Simulation summary

compound  case  method  remark  ²H quadrupole coupling C_Q (eQV_zz/h) [MHz]  EFG asymmetry parameter η
Ga$_{2}$O$_{3}$ (amorphous)  H atom (neighbours Ga at 1.58 Å (which has 4 O); nearest O at 2.57 and 2.62 Å; H at 2.26 Å) at an O vacancy holding two H (charge 0; as two H on metals; the missing O was bonded to 3 Ga; nearest metals Ga at 1.8 Å, Ga at 1.9 Å, Ga at 2.0 Å, Ga at 2.8 Å and Ga at 3.2 Å)  LAK on r2SCAN geometries  such values missed their lab check, which had only other elements; a learned potential made the glass  0.075  0.06
amorphous oxide with a metal composition of In:Ga:Zn = 1:4:1  H atom (neighbours Ga at 1.53 Å (which has 3 O); nearest O at 2.72 and 2.82 Å) at an O vacancy holding one H (charge -1; as H on metal; the missing O was bonded to 3 Ga; nearest metals Ga at 1.7 Å, Ga at 1.7 Å, Ga at 1.7 Å, Ga at 3.5 Å and Ga at 3.7 Å)  HSE06 on r2SCAN geometries  such values missed their lab check, which had only other elements; a learned potential made the glass; metals trap two of the electrons, and in HSE06 such forms are almost never as stable as charge +1  0.084  0.02
amorphous oxide with a metal composition of In:Ga:Zn = 3:2:1  H atom (neighbours Zn at 1.85 Å (which has 4 O), In at 1.87 Å (4 O); nearest O at 2.51 and 2.54 Å) at interstitial H (charge -1; as H on metal; nearest metals Zn at 1.8 Å, In at 1.9 Å, Ga at 2.6 Å, Ga at 3.0 Å and In at 3.0 Å)  HSE06 on r2SCAN geometries  such values missed their lab check, which had only other elements; a learned potential made the glass; usually not the lowest form at this charge  0.040  0.34
amorphous In-Ga-Zn oxide (In:Ga:Zn = 3:1:1)  H atom (neighbours Ga at 1.56 Å (which has 3 O), In at 2.23 Å (5 O); nearest O at 2.56 and 2.61 Å) at an O vacancy holding one H (charge +1; as H on metal; the missing O was bonded to 2 In, 1 Ga and 1 Zn; nearest metals Ga at 1.7 Å, In at 2.2 Å, In at 2.3 Å, Zn at 2.7 Å and Ga at 3.2 Å)  HSE06 on r2SCAN geometries  such values missed their lab check, which had only other elements; a learned potential made the glass; includes a lasting rearrangement of the glass  0.090  0.10
amorphous In-Zn oxide (In:Zn = 1:3)  H atom (of a hydroxyl; nearest O at 0.977 and 1.93 Å; its O has Zn at 2.03 Å (which has 5 O), Zn at 2.19 Å (3 O), Zn at 2.19 Å (5 O)) at interstitial H (charge -1; as a hydroxyl; nearest metals Zn at 2.5 Å, Zn at 2.6 Å, Zn at 2.7 Å, Zn at 2.7 Å and Zn at 2.8 Å)  r2SCAN  such values missed their lab check, which had only other elements; a learned potential made the glass; it may ionize in a larger cell; metals trap two of the electrons, and in HSE06 such forms are almost never as stable as charge +1; includes a lasting rearrangement of the glass  0.257  0.05
amorphous gallium-zinc oxide (1:2 Ga:Zn)  H atom (neighbours Zn at 1.56 Å (which has 3 O); nearest O at 2.56 and 2.58 Å) at an O vacancy holding one H (charge -1; as H on metal; the missing O was bonded to 1 Ga and 2 Zn; nearest metals Zn at 1.5 Å, Ga at 1.6 Å, Zn at 1.9 Å, Ga at 3.2 Å and Zn at 3.2 Å)  HSE06 on r2SCAN geometries  such values missed their lab check, which had only other elements; a learned potential made the glass; metals trap two of the electrons, and in HSE06 such forms are almost never as stable as charge +1  0.069  0.10
amorphous In-Ga-Zn oxide (In:Ga:Zn = 2:1:3)  H atom (of a hydroxyl; nearest O at 0.993 and 1.76 Å; its O has In at 2.16 Å (which has 6 O), Zn at 2.21 Å (5 O), In at 2.27 Å (6 O)) at interstitial H (charge -1; as a hydroxyl; nearest metals Zn at 2.4 Å, Ga at 2.4 Å, In at 2.6 Å, In at 2.8 Å and Zn at 3.0 Å)  HSE06 on r2SCAN geometries  such values missed their lab check, which had only other elements; a learned potential made the glass; metals trap two of the electrons, and in HSE06 such forms are almost never as stable as charge +1  0.211  0.06
amorphous indium-gallium oxide (1:5 In:Ga)  H atom (neighbours In at 1.76 Å (which has 4 O); nearest O at 2.58 and 2.61 Å) at interstitial H (charge -1; as H on metal; nearest metals In at 1.8 Å, Ga at 2.5 Å, Ga at 2.7 Å, Ga at 2.9 Å and Ga at 3.0 Å)  r2SCAN  such values missed their lab check, which had only other elements; a learned potential made the glass; usually not the lowest form at this charge  0.051  0.13
amorphous gallium-zinc oxide (1:5 Ga:Zn)  H atom (of a hydroxyl; nearest O at 0.995 and 1.71 Å; its O has Ga at 1.89 Å (which has 4 O), Zn at 2.10 Å (3 O), Zn at 2.44 Å (5 O)) at an O vacancy holding two H (charge +2; as one H on metal and a hydroxyl; the missing O was bonded to 4 Zn; nearest metals Zn at 1.9 Å, Zn at 2.0 Å, Zn at 2.4 Å, Zn at 2.7 Å and Zn at 3.5 Å)  LAK on r2SCAN geometries  such values missed their lab check, which had only other elements; a learned potential made the glass  0.199  0.04
amorphous In2O3  H atom (of a hydroxyl; nearest O at 0.973 and 2.64 Å; its O has In at 2.20 Å (which has 6 O), In at 2.26 Å (3 O), In at 2.44 Å (6 O)) at interstitial H (charge -1; as a hydroxyl; nearest metals In at 2.6 Å, In at 2.7 Å, In at 2.8 Å, In at 3.5 Å and In at 3.6 Å)  LAK on r2SCAN geometries  such values missed their lab check, which had only other elements; a learned potential made the glass; the structure isn't a minimum in HSE06; it may ionize in a larger cell; metals trap two of the electrons, and in HSE06 such forms are almost never as stable as charge +1; includes a lasting rearrangement of the glass  0.284  0.03
amorphous In-Ga-Zn oxide (In:Ga:Zn = 1:1:4)  H atom (neighbours Zn at 1.59 Å (which has 3 O); nearest O at 2.59 and 2.66 Å) at interstitial H (charge -1; as H on metal; nearest metals Zn at 1.6 Å, Ga at 2.2 Å, Ga at 2.6 Å, Ga at 3.0 Å and Zn at 3.1 Å)  HSE06 on r2SCAN geometries  such values missed their lab check, which had only other elements; a learned potential made the glass; usually not the lowest form at this charge; includes a lasting rearrangement of the glass  0.070  0.08
amorphous Ga-Zn oxide (Ga:Zn = 2:1)  H atom (neighbours Ga at 1.54 Å (which has 3 O), Zn at 1.98 Å (4 O); nearest O at 2.37 and 2.54 Å) at an O vacancy with one H 3.5 Å away (charge -1; as H on metal; the missing O was bonded to 2 Ga and 1 Zn; the metals nearest to the vacant site are Ga at 1.3 Å, Ga at 1.8 Å, Zn at 2.1 Å, Ga at 3.2 Å and Ga at 3.5 Å)  LAK on r2SCAN geometries  such values missed their lab check, which had only other elements; a learned potential made the glass; metals trap two of the electrons  0.082  0.16
underdense amorphous InGaZnO$_{4}$ of density 5.53 g/cm³  H atom (of a hydroxyl; nearest O at 0.973 and 2.20 Å; its O has Zn at 1.96 Å (which has 5 O), Ga at 2.10 Å (5 O), Zn at 2.40 Å (5 O)) at interstitial H (charge +1; as a hydroxyl; nearest metals Zn at 2.4 Å, Ga at 2.7 Å, Zn at 2.8 Å, Ga at 2.8 Å and Zn at 2.9 Å)  r2SCAN  such values missed their lab check, which had only other elements; a learned potential made the glass  0.275  0.06
amorphous oxide with a metal composition of In:Ga:Zn = 10:1:1  H atom (neighbours Ga at 1.64 Å (which has 3 O), Zn at 1.87 Å (4 O); nearest O at 2.70 and 2.71 Å) at an O vacancy holding two H (charge +2; as one H on metal and a hydroxyl; the missing O was bonded to 2 Ga and 1 Zn; nearest metals Ga at 1.8 Å, Zn at 1.9 Å, Ga at 2.8 Å, Ga at 3.2 Å and In at 3.5 Å)  r2SCAN  such values missed their lab check, which had only other elements; a learned potential made the glass  0.064  0.22
amorphous gallium-zinc oxide (5:1 Ga:Zn)  H atom (neighbours Zn at 1.72 Å (which has 4 O), Ga at 1.79 Å (4 O); nearest O at 2.42 and 2.54 Å) at an O vacancy holding one H (charge -1; as H on metal; the missing O was bonded to 2 Ga and 1 Zn; nearest metals Ga at 1.6 Å, Ga at 1.6 Å, Zn at 2.3 Å, Ga at 2.9 Å and Ga at 3.1 Å)  r2SCAN  such values missed their lab check, which had only other elements; a learned potential made the glass; metals trap two of the electrons  -0.037  0.46
amorphous oxide with a metal composition of In:Ga:Zn = 4:1:1  H atom (neighbours Ga at 1.64 Å (which has 3 O), In at 1.98 Å (5 O); nearest O at 2.52 and 2.55 Å) at interstitial H (charge -1; as H on metal; nearest metals Ga at 1.6 Å, In at 2.0 Å, In at 3.1 Å, In at 3.3 Å and In at 3.4 Å)  LAK on r2SCAN geometries  such values missed their lab check, which had only other elements; a learned potential made the glass; usually not the lowest form at this charge; includes a lasting rearrangement of the glass  0.080  0.12